[rev-vdW-DF2//r2SCAN+rVV10] germanium (100)-(2×1) with a single hydrogen on each dimer atom, etch step (*Ge)2GeBr2 + Br(g) → (*Ge)GeBr3 + *Ge• (Br• breaking the Ge-Ge back bond; once the site has reacted with 1 HBr), surface area of 1.28 nm² per cell (remark: not checked against measurements; its electronic state is in doubt; the radical is already chemically bound; without the halogen atom's spin-orbit coupling): adsorption energy before reaction (negative if bound) = -1.43 eV
[LAK on r2SCAN geometries] amorphous oxide of In and Ga in the atomic ratio 2:1, O atom (bonded to 3 In; 3.33 Å from the defect) at an O vacancy holding two H (charge 0; as two H on metals; the missing O was bonded to 4 In; nearest metals In at 2.2 Å, In at 2.2 Å, In at 2.3 Å, In at 2.4 Å and Ga at 3.7 Å) (remark: such values missed their lab check; a learned potential made the glass): quadrupole coupling C_Q of ¹⁷O = 3.87 MHz
[DFT (r2SCAN)] Si at the Σ13 (431)[-111] symmetric tilt grain boundary in fcc Cu, energetically preferred interstitial position, 0.98 nm² of boundary area per solute atom (remark: this method missed its lab check): segregation energy from a substitutional site in bulk Cu (negative if bound) = -0.17 eV
[harmonic transition-state theory on rev-vdW-DF2] the reaction Mo(PF3)6* → Mo(PF3)5* + PF3* on Mo(110) precovered with 1.7 PF3 per nm², 1.75 nm² cell (remark: this method missed its lab check on clean surfaces' barriers; a lower path, on which other bonds change too, may exist; only an estimate, as no saddle converged; may be too fast, as any rise to the separated fragments isn't counted): log10 of the forward rate constant in s⁻¹ (200 °C) = -0.9, log10 of the forward rate constant in s⁻¹ (300 °C) = 1.5, log10 of the forward rate constant in s⁻¹ (400 °C) = 3.1, log10 of the reaction probability per collision from the gas (300 °C, if the layer doesn't block it) = -11.2